Within ωB97M-V/SMD//B3LYP-D4, the silicon nitride wet-etch step in which water, aided by NH3, cleaves the Si-N bond of the model cluster Si(NH2)2(OH)-N(SiH3)2 in aqueous solution (associative pathway, 3 additional explicit waters, etchant concentration 1 mol/L) (remark: this method missed its lab check; probably overstates the barrier, as another protonated group would leave first; ωB97M-V's Si-N barriers are far below those from measured etch rates) is found to have a ΔE‡_elec(gas) contribution to ΔG‡ (25 °C) of 29.3 kJ/mol, a continuum solvation contribution to the Gibbs energy of activation at 25 °C of 60.5 kJ/mol, a zero-point correction to the Gibbs free energy barrier at 25 °C of -10.3 kJ/mol, a thermal enthalpy correction to ΔG‡ (excluding ZPE) at 25 °C of -5.0 kJ/mol and an entropic barrier −TΔS‡ at 25 °C of 12.5 kJ/mol.
Within LAK on r2SCAN geometries, an O atom (bonded to 3 In; 3.62 Å from the defect) at an O vacancy holding one H (charge -1; as H on metal; the missing O was bonded to 3 In and 1 Zn; nearest metals In at 1.7 Å, Zn at 1.7 Å, In at 2.1 Å, In at 2.5 Å and Ga at 3.6 Å) in amorphous InGaZnO4 (remark: such values missed their lab check; a learned potential made the glass; it may ionize in a larger cell; metals trap two of the electrons, and in HSE06 such forms are almost never as stable as charge +1) is found to have a ¹⁷O C_Q of 4.41 MHz.
Within RPBE//rev-vdW-DF2, N2O adsorbed on Ru(0001) already carrying 5.9 CH3 adsorbates per square nanometre (periodic surface cell of 1.02 square nanometres) (remark: the same calculation in rev-vdW-DF2 missed its lab check on clean surfaces; an adsorbed state may be short-lived) is found to have a change in E_ads with respect to the pristine surface (positive = less strongly bound) of -0.01 eV.
Within binary-encounter-Bethe (BEB) theory on Hartree-Fock orbitals with an ωB97M-V threshold, gaseous In(acac) (name: (acetylacetonato)indium) (remark: not checked against measurements) is found to have a total electron ionization cross section at 10 eV of 0.662 Å² and a total electron ionization cross section at 12 eV of 1.53 Å².
Within HSE, Ga on In's site next to Ga on In's site in bixbyite In2O3 (space group Ia-3) (charge +1, spin 1/2, on the In site with 6 O at a mean 2.18 Å and the In site with 6 O at a mean 2.19 Å, about C1 symmetry, nucleus: In with 6 O at 2.13 to 2.27 Å, 4.78 Å from the atom with the most spin) (remark: the sign means little, as η is near 1) is found to have a C_Q(¹¹⁵In) of 101 MHz and a quadrupole asymmetry parameter of 0.93.
Within HSE, a defect pair of gallium on the aluminum site and hafnium on the aluminum site in aluminum nitride AlN (lowest-energy structure taken separately for each charge) (remark: its two charges lie on unlike sites or axes; a charge isn't stable at this strain; not checked against measurements) is found to have a (0/-1) charge transition level above the VBM at +2% biaxial strain in the (001) plane of 4.681 eV.
Zn-substituted polar orthorhombic Hf0.5Zr0.5O2 with Zn on 3.12% of cation sites and 1.56% of the O sites vacant to compensate it ((111)-oriented film at -2% epitaxial strain, biaxial, one Zr16Hf15ZnO63 special quasirandom structure, uniform switching through the t-phase) was studied in DFT-LDA (remark: not checked against measurements; the tetragonal structure is distorted), where its ΔE_sw (switching barrier) equals 39.1 meV per formula unit, its energy of the switched state relative to the initial state, with the dopant sites unchanged equals 12.4 meV per formula unit and its P_s = ΔP/2 along the c axis equals 54.7 μC cm⁻².
The reaction O-B(OMe)2* + H2O → O-B(OH)(OMe)* + MeOH (co-reactant's ligand exchange; following O-H* + B(OMe)3 → O-B(OMe)2* + MeOH; the grafted B is bonded to one O of the surface) on α-cristobalite SiO2(101) with 4.9 single silanols per nm² (1.63 nm² cell) was studied in r2SCAN+rVV10, where its zero-point correction to the barrier height measured from the adsorbed reactants equals -0.12 eV, its vibrational zero-point contribution to the saddle-point energy relative to the reactants at infinite separation equals 0.00 eV, its zero-point correction to the adsorption energy of the unreacted molecule equals 0.11 eV and its ΔZPVE from isolated reactants to isolated products equals 0.06 eV.
A defect pair of nitrogen on the oxygen site and an oxygen vacancy in ZrSiO4 (space group I41/amd, tetragonal) (charge +2, spin 1/2, about Cs symmetry, nucleus: Zr with 6 O at 2.05 to 2.33 Å and 1 N at 2.23 Å, 2.23 Å from the atom with the most spin) was studied in PBEsol on HSE06 geometries (remark: the isotropic part is numerically unsure by about 3 MHz; the isotropic part lacks core polarization), where its isotropic component of the ⁹¹Zr hyperfine tensor equals 12.6 MHz.
Within r2SCAN+rVV10, the reaction N(surface) + 1/2 O2(g) → O(surface) + 1/2 N2(g) on initially bare NbN(100) with 5.2 × 10¹⁴ N cm⁻² replaced by O (in-plane supercell area: 0.78 nm2) (remark: not checked against measurements; the slab may be too thin) is found to have a cumulative average reaction energy up to this coverage, starting from zero of -1.97 eV.
oxygen-deficient, aluminum-doped ZrO2 in the polar Pca21 structure (compensating vacancies on 3.12% of O sites, dopants on 12.5% of cation sites and filling adjacent cation layers one by one along the c axis) (σ = 0, Zr28Al4O62 cell, lowest unconstrained +P → −P path found for 32 f.u.) was studied in r²SCAN (remark: not checked against measurements; the polar phase is strongly distorted), where its ΔE_sw (switching barrier) equals 69.8 meV per formula unit.
Within HSE06 ΔSCF on r2SCAN+rVV10 geometries, a Mo atom (in F4Mo; bonded to 4 F, and to 2 O of the surface) of reacted MoF6 (split into F4Mo (on Hf and O) and 2 × F (on Hf)) on clean monoclinic HfO2(001) slab (surface coverage 0.95 nm⁻²) (remark: its lab check passed, but had no case like this; the surface is metastable, as it has a lower form; its calibration, in a metal, may not carry over; other products may be lower; less sure, as electrons probably drifted into a level that the hole pulls down; functionals disagree widely; less sure for a transition metal in a compound) is found to have an E_B(Mo 3d5/2) (adsorbate-free surface E_vac = 0, calibrated to one experimental line) of 241.13 eV.
an adsorbed Ni monomer on compressively strained Mo(110) (3%, biaxial) was studied in r2SCAN+rVV10 (remark: not checked against measurements), where its adatom migration barrier for hopping in the most favorable direction equals 0.429 eV.
Within optB88-vdW//rev-vdW-DF2, the reaction Ni(tmeda)Cl2* → Ni(CH3N(CH2)CH2CH2N(CH3)CH3)Cl2* + H* on Ni/Si-terminated NiSi(111) precovered with 7.8 Ni per nm² (1.54 nm² cell, tmeda: tetramethylethylenediamine) (remark: the same calculation in rev-vdW-DF2 missed its lab check on clean surfaces' barriers; an adsorbed state may be short-lived; it may split as it lands) is found to have an E_TS − E_IS, with the adsorbed reactant as initial state of 1.15 eV.
Within r2SCAN on r2SCAN+rVV10 geometries, an F atom (bonded to Zr of the surface) of reacted CF2 (split into CHFO (with OH from the slab, on Zr) and F (on Zr)) on OH-terminated m-ZrO2(-111) (4.5 bridging OH nm⁻²) (surface coverage 0.75 nm⁻²) (remark: other products may be lower) is found to have a ground-state Bader charge of F of -0.75 e, a final-state Bader charge of F, including the core-hole charge of 0.00 e and a Bader electrons gained by the adsorbate upon core-hole creation (overestimates the charge transfer) of 0.27.
Within r²SCAN, Al on Hf's site next to Y on Zr's site in HfZrO4 (space group Pc) (polar orthorhombic phase, Hf and Zr in alternate (001) planes, charge -2) (remark: such values missed their lab check) is found to have an initial-state chemical shift of the oxygen 1s binding energy for one atom 4.1 Å from the centre of the defect, referenced to the perfect lattice of -0.55 eV.
A Zn atom (bonded to 4 O; 3.47 Å from the defect) at an O vacancy holding one H (charge +1; as H on metal; the missing O was bonded to 1 Ga and 2 Zn; nearest metals Ga at 1.7 Å, Zn at 1.9 Å, Zn at 2.1 Å, Ga at 3.2 Å and Zn at 3.2 Å) in amorphous Ga-Zn-O with Ga:Zn = 1:5 was studied in r²SCAN (remark: such values missed their lab check; a learned potential made the glass), where its zinc-67 quadrupolar coupling C_Q equals -16.5 MHz and its η (EFG) equals 0.87.
Within ωB97M-V/SMD//B3LYP-D4, the reaction of aqueous H3PO4 with Ga(OH)2(H2O)-OSn(OH)3 (a model cluster for oxides of In, Ga, Zn or Sn, including IGZO and ITO) that breaks the Ga-O bond (microsolvated by 3 extra waters, 1 mol/L etchant, metal binds the entering ligand first) (remark: this method missed its lab check; includes the metal's uptake of water; the metal may hold too few waters; forms with a further bridge, which can be much lower, were left out) is found to have an electronic energy change on forming the reactant complex from the isolated reactants of -179.1 kJ/mol and an electronic energy of the product complex relative to the isolated reactants of -168.6 kJ/mol.
Within r2SCAN+rVV10 on rev-vdW-DF2 geometries, an ordered monolayer of the carboxylic acid C12H24O2 (R-COOH → RCOO* + ½ H2, R = undecyl) on clean Ta(110) (molecules packed at 5.21 per nm², 2 to a cell) (remark: not checked against measurements) is found to have a WF of the uncoated surface of 5.00 eV.
3/4-ML F-covered GaN(0001) (ML = one F per top Ga) after uptake of 7.6 HF per nm² (in-plane supercell area: 1.05 nm2) was studied in r2SCAN+rVV10 (remark: a rebuilt layer, which a real surface needn't reach; from a provisional projection; the polar slab has an unscreened field), where its bond-averaged H-N ICOHP for added H atoms with N coordination number 1 equals -9.12 eV and its mean ICOBI per H–N bond, added H with 1 N neighbours equals 0.83.
The etch step (*Ge)2(*GeH)Ge(OH) + HBr(g) → (*Ge)2GeBr(OH) + *GeH2 (HBr breaking the Ge-Ge dimer bond) on OH/H-terminated Ge(100)-(2×1) (one of each per dimer, all OH on one side of the row) (Ge with initial-state bonds to O at 1.80 Å and to Ge at 2.44, 2.45 and 2.51 Å, 2.51 Å bond cleaving, in a 1.28 nm² cell) was studied in transition-state theory on rev-vdW-DF2//r2SCAN+rVV10 (remark: r2SCAN+rVV10 missed its lab check on barriers; a higher saddle may lie on the way; a proton is already shared or passed in the adsorbed state), where its log10 k (k in s⁻¹, reaction from the adsorbed state, 25 °C) equals -10.3, its log10 k (k in s⁻¹, reaction from the adsorbed state, 250 °C) equals -0.1 and its log10 k (k in s⁻¹, reaction from the adsorbed state, 600 °C) equals 5.4.
HCN adsorbed on Ir(100) was studied in RPBE//rev-vdW-DF2 (remark: the same calculation in rev-vdW-DF2 missed its lab check), where its adsorption energy E_ads (negative = bound) equals -1.49 eV and its ΔE_form with CH4, NH3 and H2 gases as the energy reference equals 1.72 eV.
An O atom (neighbours Ga at 1.86 Å (which has 4 O), In at 2.05 Å (5 O), In at 2.16 Å (5 O)) in amorphous In-Ga-Zn oxide (In:Ga:Zn = 1:4:1) (defect-free, quenched sample 7, 1 eV broadening, energy scale calibrated to ZnO's measured peak) was studied in r2SCAN with half a core hole (remark: not checked against measurements; a learned potential made the glass), where its O K-edge XAS peak cross-section (1st of 4 peaks) equals 0.72 Mb, its σ_abs at O K-edge peak 2 of 4 equals 1.06 Mb, its O K-edge absorption cross section at the 3rd of 4 peaks equals 1.09 Mb and its O K-edge XAS intensity at the top of peak 4 of 4 (as a cross section) equals 0.54 Mb.
Within r2SCAN+rVV10, Ge-doped polar orthorhombic Hf0.75Zr0.25O2 (Pca2₁) with Ge on 3.12% of cation sites (zero pressure, one Hf23Zr8GeO64 SQS) is found to have an effective coordination number of O of 3.3 and an average bond length of O of 2.122 Å.
A surface Al atom (bonded to F and 3 O; 1.6 Å below the adsorbate-free surface's top heavy atom) beside intact adsorbed AlMe2(OiPr) on amorphous Al2O3 with 7.2 F atoms/nm² (surface coverage 0.90 nm⁻²) was studied in r2SCAN ΔSCF on r2SCAN+rVV10 geometries (remark: its lab check passed, but had no case like this; one small patch, and a learned potential made the glass; the surface is metastable, as it has a lower form; a bond of the surface opens), where its ΔE_B(Al 2p3/2) relative to the substrate line equals -0.12 eV, its Al 2p3/2 XPS shift due to initial-state effects, measured from the substrate's own peak equals -0.49 eV and its final-state term of ΔE_B(Al 2p3/2) relative to the substrate peak equals 0.37 eV.
A defect pair of carbon on the silicon site and germanium on the silicon site in β-Si3N4 (space group P63/m, hexagonal) (charge -1, spin 1/2, about C1 symmetry, nucleus: Si with 4 N at 1.72 to 1.75 Å, 2.75 Å from the atom with the most spin) was studied in DD-PBE0 on HSE06 geometries (remark: the isotropic part lacks core polarization), where its Fermi-contact hyperfine coupling a for silicon-29 equals -45.3 MHz and its b(²⁹Si) (A∥ = a + 2b) equals -2.23 MHz.
Within rev-vdW-DF2, a 4-atom Sb cluster on 4H-SiC(0001), with one H on each top Si atom (lowest form found, unreacted with the surface) (remark: the same calculation in r2SCAN+rVV10 missed its lab check; rests on an intact structure that is metastable against reacting with the surface) is found to have a −E_form per atom of the adsorbed cluster, relative to isolated adatoms (positive = stable) of 2.36 eV and a single-atom removal energy, referenced to an isolated adatom on the surface of 3.87 eV.
Within r²SCAN, an O atom (bonded to 1 In, 1 Ga and 2 Zn; 3.99 Å from the defect) at interstitial H (charge -1; as a hydroxyl; nearest metals Zn at 2.2 Å, Zn at 2.4 Å, In at 2.5 Å, Zn at 2.7 Å and In at 2.7 Å) in amorphous phase of In-Ga-Zn-O with 5:1:6 cation stoichiometry (remark: not checked against measurements; a learned potential made the glass; it may ionize in a larger cell; metals trap two of the electrons, and in HSE06 such forms are almost never as stable as charge +1; without the cell's charged background, about 0.2 eV higher per unit of positive charge; with the core hole its sign may differ) is found to have an initial-state O 1s binding energy relative to the average for oxygen in the defect-free film of -0.12 eV and an initial-state ΔBE(O 1s) vs. the same atom without the defect of 0.01 eV.
Within G0W0@ωB97X-D3(BJ)//ωB97X-D3(BJ), gaseous HfClBr2 (name: dibromochlorohafnium) (remark: not checked against measurements) is found to have a vertical ionization energy from occupied level 7 (counted from the HOMO, degenerate levels as one) of 13.7 eV, a vertical ionization energy from occupied level 8 (counted from the HOMO, degenerate levels as one) of 23.9 eV and a vertical ionization energy from occupied level 9 (counted from the HOMO, degenerate levels as one) of 24.9 eV.
Within r2SCAN+rVV10//rev-vdW-DF2, the reaction Ni(s) + N2O(g) → NiO(s) + N2(g) (remark: not checked against measurements) is found to have a ZPE-uncorrected reaction energy (electronic energies only) of -2.92 eV, a Δ_rG at 200 °C, p_i = 1 bar for every gas of -2.92 eV, a Δ_rG at 300 °C, p_i = 1 bar for every gas of -2.91 eV and a Δ_rG at 400 °C, p_i = 1 bar for every gas of -2.91 eV.
interstitial Ta in amorphous Si2N2O (defect charge +3, E_F at mid-gap, mean over cells (lowest-energy site in each)) was studied in r2SCAN+rVV10 on r2SCAN geometries (remark: not checked against measurements; a learned potential made the glass; the guest binds to a flaw of the glass in some cells), where its solution energy relative to bulk Ta equals 4.56 eV and its solution energy referenced to the isolated Ta atom equals -3.75 eV.
Within r2SCAN ΔSCF on r2SCAN+rVV10 geometries, an F atom (bonded to Ta; F-Ta 1.83 Å) of intact adsorbed TaF5 on bare Si(100) p(2×2) surface with tilted dimers (surface coverage 0.85 nm⁻²) (remark: not checked against measurements; partly dissociated, with a bond stretched by over 18%; less sure, as electrons probably drifted into a level that the hole pulls down) is found to have a F 1s binding energy shift with respect to the mean F bonded to Ta in the free TaF5 molecule (5 atoms) of -1.60 eV and a final-state part of the F 1s XPS binding-energy shift relative to F bonded to Ta in isolated TaF5, mean over 5 such atoms of -2.04 eV.